Simulation summary

HSE06 predicts that the B-vacancy pair (B_Si–Va_C) in 4H-SiC (4H polytype, charge 0, spin 1/2, on the hexagonal site of C and the quasi-cubic site of Si, about Cs symmetry, nucleus: Si with 3 C at 1.88 to 1.93 Å, 3.11 Å from the atom with the most spin, mean of 2 alike) (remark: the isotropic part lacks core polarization) has a ²⁹Si A-tensor principal component of least magnitude of -43.4 MHz, a middle principal silicon-29 HFC value by magnitude of -46.8 MHz and a largest-magnitude principal value of the ²⁹Si hyperfine tensor of -72.5 MHz.
optB88-vdW//r2SCAN+rVV10 gives the reaction benzaldehyde → C7H5O* + H* (by C-H scission, on the surface's metal atoms) on clean (100) surface of TiN (surface cell area 1.16 nm²) (remark: r2SCAN+rVV10 missed its lab check on barriers) an ETS − EIS, with the adsorbed state as initial state (IS) of 1.83 eV and an ETS relative to the separated reactants of -0.23 eV.
ωB97M-V//ωB97X-D3(BJ) gives the gas-phase dissociative electron attachment e⁻ + MeC≡CMe → CH3CC + CH3⁻ (parent molecule: 2-butyne) (remark: not checked against measurements) a 0 K thermochemical limit for the reaction of 5.48 eV.
scalar-relativistic ωB97M-V gives an isolated system of one neutral sodium atom and one neutral copper atom (head-on impact, CM-frame energies, lowest electronic state obtained) (remark: not checked against measurements) an internuclear separation at closest approach for E = 1000 eV of 0.4262 angstrom and an internuclear separation at closest approach for E = 3000 eV of 0.2813 angstrom.
transition-state theory on HSE06-D3(BJ)//r2SCAN+rVV10 gives the reaction benzotriazole → C6H4N3* + H* (by N-H scission) on amorphous HfO2 with 6.7 OH/nm² (1.19 nm² periodic slab, gas held at 10 Pa) (remark: r2SCAN+rVV10 missed its lab check on sticking probabilities; one patch of a glass that a learned potential made) an Arrhenius activation energy at 250 °C, relative to the adsorbed state of 0.08 eV, a log10 of the surface reaction rate constant relative to the adsorbed state, k in s⁻¹, T = 250 °C of 11.9, a log kb (base 10, backward reaction, s⁻¹) at 250 °C of 12.9 and a log₁₀ of the forward reaction rate per surface site (s⁻¹) at 250 °C, back reaction ignored of 4.3.
r²SCAN gives the C-H pair (C_N–H_i) in beta-Si3N4 (q = 0, 3-fold coordinated N site, host N–Si bond lengths 1.73–1.74 Å) a 3-atom average of the N net atomic charge (Bader) at 3.3 Å from the defect center of -2.31 e, a net atomic charge from Bader analysis for one N atom 3.5 Å from the center of the defect of -2.31 e and a 2-atom average of the N net atomic charge (Bader) at 3.9 Å from the defect center of -2.31 e.
r²SCAN predicts that an In atom (neighbours O at 2.15, 2.22, 2.25, 2.26, 2.28 and 2.31 Å; nearest metal In at 3.31 Å; 4.7 Å from the defect) at an O vacancy (charge +1; the missing O was bonded to 3 In and 1 Ga; nearest metals Ga at 1.9 Å, In at 2.1 Å, In at 2.4 Å, In at 2.5 Å and In at 3.7 Å) in a-In-Ga-O (cation ratio In:Ga = 3:1) (remark: not checked against measurements; a learned potential made the glass; this method's Ga and In couplings were 30 to 70% too small in two measured radicals; the isotropic part lacks core polarization; this form is never the stable one in HSE06) has an a_iso(¹¹⁵In) of 110 MHz, a ¹¹⁵In hyperfine coupling tensor principal component (smallest in magnitude) of 105 MHz, a ¹¹⁵In hyperfine coupling tensor principal component (intermediate in magnitude) of 106 MHz and a principal value of A(¹¹⁵In) with the largest magnitude of 118 MHz.
ωB97M-V/C-PCM//B3LYP-D4 gives the reaction of Si(OH)3(NHSi(OH)3) with H2O in water to yield Si(OH)3(NH2) and Si(OH)4 (solutes in molecular (undissociated) form, 1 M in pure water, implicit solvation only) (remark: checked against only a few measurements) a Gibbs free energy of reaction at 25 °C of -44.0 kJ mol⁻¹.